DFT results

| Compound | Symmetry | Case | Theory | Remark | Result |
|---|---|---|---|---|---|
| Zn2SiO4 phase II | - | point defect Au_Si, sublattice concentration 1/4 | BEEF-vdW | - | net spin moment of the cell 0.999 μB; largest spin moment on one atom 0.275 μB |
| Ba2FeTaO6 | Fm-3m | - | MN15 | not the ground state | calculated widest gap near the Fermi level 4.446 eV; calculated gap between filled and empty levels 4.446 eV; largest spin moment on one atom 4.247 μB |
| hafnium vanadium oxide (HfVO4) | C2/m | (100) facet, 12.1 Å slab | TASK | - | largest spin moment on one atom 1.112 μB |
| CdTaNbO6 | Cm | - | r2SCAN | - | bulk modulus 118 GPa |
| cesium iridium fluoride (Cs2IrF6) | Fm-3m | point defect F_i^{×}, 36-atom cell, μi = μi(pure element) | SevenNet-l3i5 (machine-learned potential) | - | defect formation energy -0.17 eV |
| La-Zn-Pb compound La5ZnPb3 | P6_3/mcm | point defect La_Zn^{×}, 36-atom cell, μi = μi(pure element) | PBEsol | - | defect formation energy 0.55 eV |
| lithium thallium chloride (Li2TlCl3) | - | (010) slab, around 8 Å in thickness, indices relative to the ordered structure's axes | HSE06 | - | calculated band gap 4.27 eV |
| Cd4 Hg1 S1 Te4 | R3m | point defect P_S, sublattice concentration 1/4 | r2SCAN+rVV10 | - | calculated widest gap near the Fermi level 0.601 eV; calculated gap between filled and empty levels 0.000 eV |
| TaCuAl6 | P4/mmm | neutral O interstitial, 32-atom cell | HSE06 | - | density of states within about 0.4 eV of the Fermi level 0.377 states/eV per atom |
| Ca-Mg-Ir compound CaMg2Ir | Cmcm | (110) facet, 11.7 Å slab | rev-vdW-DF2 | doubtful | density of states within about 0.2 eV of the Fermi level 0.541 states/eV per atom |
| indium rhodium fluoride (InRhF6) | C2/m | two-dimensional crystal, 3 layers thick | r2SCAN+D3(BJ) | - | electron affinity 5.61 eV |
| ordered FeGa0.25Al0.75 | Pmmm | point defect Os_Fe (next to 8 Al), sublattice concentration 1/16 | r2SCAN | doubtful | density of states within about 0.4 eV of the Fermi level 0.734 states/eV per atom; spin polarisation near the Fermi level -42.93 %; net spin moment of the cell 12.96 μB; largest spin moment on one atom 2.042 μB |
| ordered GeSe0.5Te0.5 | Pmc2_1 | two-dimensional crystal, 2 layers thick | LDA | doubtful: the cells may differ in a second way, such as a distortion that only some of them made, so their differences needn't come from the stated change | electron affinity 3.81 eV |
| Ca4 Po1 Te3 | Pm-3m | - | HSE06 | - | volume 33.1 Å³/atom |
| Ge1 Se2 | Fdd2 | point defect W_Ge (site 1 of 2), sublattice concentration 1/12 | MACE-MPA-0 (machine-learned potential) | - | substitution energy 0.77 eV |
| scandium indium telluride (ScInTe2) | - | (10-10) slab, film thickness ~11 Å, plane indexed on the ordered lattice, Au replacing the outermost In atoms | PBEsol | doubtful: the cells may differ in a second way, such as a distortion that only some of them made, so their differences needn't come from the stated change | work function 4.77 eV |
| sodium gold selenide (NaAuSe2) | P2_1/c | (100) facet, 13.6 Å slab | HSE12s+SOC | doubtful: it includes the strain energy of another functional's geometry | surface energy 0.26 J/m2 |
| Co-Pt compound Co5Pt2 | C2/m | (001) facet, 11.4 Å slab | N12 | doubtful: it includes the strain energy of another functional's geometry | surface energy 2.40 J/m2 |
| barium titanium tin oxide (Ba2TiSnO6) | Fm-3m | point defect Pb_Ba, sublattice concentration 1/8 | HISS | - | calculated widest gap near the Fermi level 5.579 eV; calculated gap between filled and empty levels 5.579 eV |
| ordered GaSe0.5S0.5 | R3m | two-dimensional crystal, 3 layers thick | rev-vdW-DF2 | doubtful | ionization energy 6.03 eV |
| Sc4SnGeS2 | P2/m | - | MACE-MPA-0 (machine-learned potential) | - | volume 20.0 Å³/atom |
| HgZnS2 | Pmc21 | (010) surface, 6.9 Å film | HSE06 | - | calculated smallest direct gap 2.288 eV |
| CaBe2Ge2-type SrPd2Sb2(100) | - | 9.3 Å slab | HSE06 | - | work function 4.02 eV |
| MgSc3Zn | - | (010) film, about 10 Å thick ({001} on the underlying tetragonal axes), with Y for the outermost Sc | HSE06 | - | calculated band gap 0.00 eV |
| thortveitite (Sc2Si2O7) | C2/m | In substituting for Si, 1 in 8 | r2SCAN | - | calculated widest gap near the Fermi level 4.864 eV; calculated gap between filled and empty levels 0.000 eV |
| Ag1 Ca1 Ga1 Mg1 Se4 | I-4 | - | PBEsol | - | calculated band gap 1.34 eV |
| La3 Mn2 O14 Sb3 | R-3m | point defect Sn_Sb, sublattice concentration 1/6 | HISS | - | net spin moment of the cell 19 μB |
| As1 Cl1 Se1 | C2/m | two-dimensional crystal, 2 layers thick | HSE06+D3 | - | cleavage energy 0.20 J/m2 |
| Se1 Te2 | - | two-dimensional crystal | PBEsol | doubtful | electron affinity 4.90 eV |
| N2 Nb1 O1 Y1(010) | Pmc2_1 | 12.3 Å slab | HISS | doubtful: it includes the strain energy of another functional's geometry | surface energy 0.96 J/m2 |
| zirconium platinum germanide (Zr6PtGe2) | P31m | point defect Pt_Ge^{×}, 27-atom cell, μi = μi(pure element) | PET-OMat-S (machine-learned potential) | - | defect formation energy 0.43 eV |
| TiNb5Co8Ag2 | P2/m | - | PET-OMat-S (machine-learned potential) | - | shear modulus (Hill average) 51.84 GPa; Young's modulus (Hill average) 141.5 GPa; highest zone-centre vibration of the computed cell 272.4 cm⁻¹; energy of mixing from Ti3Co4Ag and Nb3Co4Ag in the R-3m structure -6.189 meV/atom; Poisson's ratio (Hill average) 0.365; longitudinal speed of sound in a polycrystal 5.255 km/s |